formula; system; method; remark; result
gas-phase reaction CH3CH(CH3)NHCCH → CH3CHCH3 + CHCNH; -; r²SCAN-D4//PBE0-D3(BJ); not checked against measurements; reaction enthalpy at 298 K 234.5 kJ/mol
clean Si(100)-p(2×2) with buckled dimers; "surface Si atom (bonded to 3 Si, and to C of the adsorbate; 0.5 Å below the adsorbate-free surface's top heavy atom) beside reacted CF3COOH (split into C2F3O2 (on Si) and H (on Si)), θ = 0.85 nm⁻²"; r²SCAN ΔSCF on r²SCAN+rVV10 geometries; other products may be lower; "silicon 2p3/2 ionisation energy referred to the adsorbate-free surface's vacuum level after calibration against a single measured line 104.15 eV; Si 2p3/2 binding energy shift relative to the substrate peak -0.09 eV; Si 2p3/2 initial-state shift vs. the substrate line -0.17 eV; relaxation contribution to the Si 2p3/2 chemical shift with respect to the substrate peak 0.08 eV"
CHCCHCC* fragmentation step giving CHCC* + CHC* on an IrAl(110) slab with an Al/Ir mixed termination; -; r²SCAN+rVV10//rev-vdW-DF2; not checked against measurements; ΔE of reaction with adsorbates at infinite separation 1.06 eV
the reaction CoCp(CO)2* + O* → CoCp(CO)* + CO2* on Co(0001); -; optB88-vdW//rev-vdW-DF2; this method puts whole depositions too far uphill; ΔE of reaction with adsorbates at infinite separation 0.82 eV
a-Ga-Zn-O (cation ratio Ga:Zn = 1:1); "Zn atom (neighbours O at 1.92, 1.94 and 2.14 Å; H at 1.68 Å; nearest metal Zn at 3.05 Å; 1.68 Å from the defect) at an O vacancy holding one H (charge +1; as H on metal; the missing O was bonded to 2 Ga and 2 Zn; nearest metals Zn at 1.8 Å, Zn at 2.0 Å, Ga at 2.5 Å, Zn at 3.0 Å and Ga at 3.0 Å)"; HSE06 ΔSCF on r²SCAN geometries; "not checked against measurements; a learned potential made the glass; without the cell's charged background, about 0.2 eV higher per unit of positive charge"; Zn 2p chemical shift in binding energy, referenced to the average of all Zn sites in the defect-free film 0.05 eV
dissociation of adsorbed SiClOH into adsorbed OH and SiCl on the Si-terminated (112) surface of tetragonal WSi2; -; rev-vdW-DF2; -; "dTS(O-Si), breaking bond 1.77 angstrom; absolute value of the transition-state imaginary frequency, frozen slab 116 1/cm; Q_ads^TS (Bader, net) -0.29 e; ZPE correction to Ea,fwd -0.02 eV"
reaction W(CO)4(NH3)⁺(g) → W(CO)4(g) + NH3⁺(g); -; ωB97M-V//ωB97X-D3(BJ); "not checked against measurements; far from the other functionals"; dissociation energy at 0 K 4.57 eV
isolated neutral I–Re atom pair; energies in the center-of-mass system, classical scattering by the repulsive branch of the lowest state identified; scalar-relativistic CCSD(T); not checked against measurements; "momentum-transfer cross section at 100 eV 5.90 Å²; momentum-transfer cross section at 300 eV 3.82 Å²; momentum-transfer cross section at 1000 eV 2.17 Å²; momentum-transfer cross section at 3000 eV 1.22 Å²"